Computed values

ωB97M-V//ωB97X-D3(BJ) gives an intermediate formed when VCl4 undergoes gas-phase ligand exchange with AlH(CH3)2 to yield VHCl3 and Al(CH3)2Cl (doublet, with both the old and the new bonds) (remark: not checked against measurements) a ΔH(298 K) relative to separated reactants of -97.9 kJ/mol.
r²SCAN-D4//ωB97X-D3(BJ) gives the entrance-channel complex of the gas-phase abstraction Zr(N(CH3)2)4 + CH3 ⟶ Zr(CH3NCH2)(N(CH3)2)3 + CH4 (doublet) (remark: not checked against measurements) a ΔH(298 K) relative to separated reactants of -7.9 kJ/mol.
PBE0-D3(BJ)//ωB97X-D3(BJ) predicts that the product complex of the gas-phase protolysis Rh(C2H4)2(acac) + N2H4 → Rh(NH2NH)(C2H4)2 + Hacac (singlet; Hacac: acetylacetone (enol), acac: acetylacetonate) (remark: not checked against measurements) has a ΔH(298 K) relative to separated reactants of 46.2 kJ/mol.
r²SCAN-D4//ωB97X-D3(BJ) gives an intermediate of the gas-phase ligand exchange MoCp2Cl2 + AlCl3 → MoCpCl3 + AlCpCl2 (singlet, with both the old and the new bonds) (remark: not checked against measurements; spin-contaminated) a ΔH(298 K) relative to separated reactants of 22.8 kJ/mol.
ωB97M-V//ωB97X-D3(BJ) predicts that the reactant complex of the gas-phase protolysis RhF6 + (CH3)3CNH2 → Rh((CH3)3CNH)F5 + HF (quartet) (remark: not checked against measurements) has a ΔH(298 K) relative to separated reactants of -243.6 kJ/mol.
ωB97M-V//ωB97X-D3(BJ) gives the reactant complex of the gas-phase ligand exchange NiCl2 + Si(CH3)3(N(CH3)2) → Ni(N(CH3)2)Cl + SiCl(CH3)3 (triplet) (remark: not checked against measurements) a ΔH(298 K) relative to separated reactants of -135.1 kJ/mol.
ωB97M-V//ωB97X-D3(BJ) gives the exit-channel complex of the gas-phase silylation Ti(CH3CH(CH3)O)4 + Si2H6 ⟶ Ti(CH3CH(CH3)O)3(SiH3) + SiH3OCH(CH3)2 (singlet) (remark: not checked against measurements) a ΔH(298 K) relative to separated reactants of -1.2 kJ/mol.
PBE0-D3(BJ)//ωB97X-D3(BJ) predicts that the product complex of the gas-phase ligand exchange CoCl2 + Al(N(CH3)2)3 → Co(N(CH3)2)Cl + Al(N(CH3)2)2Cl (quartet) (remark: not checked against measurements) has a ΔH(298 K) relative to separated reactants of -235.6 kJ/mol.
PW6B95-D3(BJ)//ωB97X-D3(BJ) predicts that the reactant complex of the gas-phase ligand exchange SnH(CH3)3 + AlH3 → SnH2(CH3)2 + AlH2(CH3) (singlet) (remark: not checked against measurements) has a ΔH(298 K) relative to separated reactants of -51.7 kJ/mol.
ωB97M-V//ωB97X-D3(BJ) gives the entrance-channel complex of the gas-phase Rh(CH2CHCH2)(CO) + HBr → RhH(CH2CHCH2)Br(CO) oxidative addition (singlet) (remark: not checked against measurements) a ΔH(298 K) relative to separated reactants of -64.6 kJ/mol.
ωB97M-V//ωB97X-D3(BJ) gives the product complex of the gas-phase ligand exchange Pt(CH3)2(cod) + SiCl4 → Pt(CH3)(cod)Cl + SiCl3CH3 (singlet; cod: 1,5-cyclooctadiene) (remark: not checked against measurements) a ΔH(298 K) relative to separated reactants of -82.7 kJ/mol.
PBE0-D3(BJ)//ωB97X-D3(BJ) predicts that an intermediate formed when HfI4 undergoes gas-phase ligand exchange with BCl3 to yield HfClI3 and BCl2I (singlet, with both the old and the new bonds) (remark: not checked against measurements) has a ΔH(298 K) relative to separated reactants of -3.2 kJ/mol.
PBE0-D3(BJ)//ωB97X-D3(BJ) predicts that an intermediate of the gas-phase ligand exchange Sc(acac)3 + AlH3 → ScH(acac)2 + AlH2(acac) (singlet, with both the old and the new bonds, off the path; acac: acetylacetonate) (remark: not checked against measurements) has a ΔH(298 K) relative to separated reactants of -111.9 kJ/mol.
PW6B95-D3(BJ)//ωB97X-D3(BJ) gives the reactant complex (RC) for NbBr5 + (CH3)3CNH2 → Nb((CH3)3CNH)Br4 + HBr (protolysis, gas phase) (singlet) (remark: not checked against measurements) a ΔH(298 K) relative to separated reactants of -112.5 kJ/mol.
ωB97M-V//ωB97X-D3(BJ) predicts that the reactant complex of the gas-phase abstraction Cu(Me-amd) + H → Cu(CH3NC(CH3)NCH2) + H2 (doublet; Me-amd: N,N'-dimethylacetamidinate) (remark: not checked against measurements) has a ΔH(298 K) relative to separated reactants of -182.3 kJ/mol.
PBE0-D3(BJ)//ωB97X-D3(BJ) gives the reactant complex (RC) of the protolysis Sc(OH)2Br(g) + H2O(g) → Sc(OH)3(g) + HBr(g) (singlet) (remark: not checked against measurements) a ΔH(298 K) relative to separated reactants of -98.8 kJ/mol.
PBE0-D3(BJ)//ωB97X-D3(BJ) gives the reactant complex of the protolysis reaction WO2Cl2 + (CH3)3CNH2 → WO2((CH3)3CNH)Cl + HCl in the gas phase (singlet) (remark: not checked against measurements) a ΔH(298 K) relative to separated reactants of -97.1 kJ/mol.
PBE0-D3(BJ)//ωB97X-D3(BJ) gives the reactant complex of the gas-phase protolysis Ga(CH3)(OH)2 + H2O → Ga(OH)3 + CH4 (singlet) (remark: not checked against measurements) a ΔH(298 K) relative to separated reactants of -48.8 kJ/mol.
PBE0-D3(BJ)//ωB97X-D3(BJ) predicts that the product complex of the gas-phase protolysis Ni(Me-amd)2 + HCOOH → Ni(Me-amd)(HCOO) + HMe-amd (singlet; HMe-amd: N,N'-dimethylacetamidine, Me-amd: N,N'-dimethylacetamidinate) (remark: not checked against measurements) has a ΔH(298 K) relative to separated reactants of -116.7 kJ/mol.
ωB97M-V//ωB97X-D3(BJ) predicts that the entrance-channel complex of the gas-phase TaHCl4 + AlH3 → TaH2Cl3 + AlH2Cl exchange reaction (singlet) (remark: not checked against measurements) has a ΔH(298 K) relative to separated reactants of -113.9 kJ/mol.
r²SCAN-D4//ωB97X-D3(BJ) gives the post-reactive complex in the gas-phase reaction of Al(CH3)2Cl with H2O2 to give Al(CH3)(OOH)Cl and CH4 (singlet) (remark: not checked against measurements) a ΔH(298 K) relative to separated reactants of -164.8 kJ/mol.
PBE0-D3(BJ)//ωB97X-D3(BJ) gives the reactant complex of the gas-phase protolysis Pt(CH3)2CpCl + HCl → Pt(CH3)CpCl2 + CH4 (singlet) (remark: not checked against measurements) a ΔH(298 K) relative to separated reactants of -35.8 kJ/mol.
PBE0-D3(BJ)//ωB97X-D3(BJ) gives the reactant complex of the gas-phase ligand exchange W((CH3)3CN)2(N(CH3)2)2 + AlH3 → WH((CH3)3CN)2(N(CH3)2) + AlH2(N(CH3)2) (singlet) (remark: not checked against measurements) a ΔH(298 K) relative to separated reactants of -147.5 kJ/mol.
PBE0-D3(BJ)//ωB97X-D3(BJ) predicts that the reactant complex of the gas-phase ligand exchange SiH(N(CH3)2)3 + Zn(C2H5)2 → Si(CH2CH3)(N(CH3)2)3 + ZnH(C2H5) (singlet) (remark: not checked against measurements) has a ΔH(298 K) relative to separated reactants of -30.6 kJ/mol.